Within optB86b-vdW, a neutral carbon interstitial defect in TiNb2WAl12 [#35] (pure-element reservoirs, 48-atom supercell) (remark: doubtful: it includes the strain energy of another functional's geometry) is found to have an E_f of 1.36 eV.

Within DFT-HSE06, the (110) surface of Sc4ZrNi5 [#123] (6.6 Å slab) is found to have a calculated energy gap of 0.00 eV.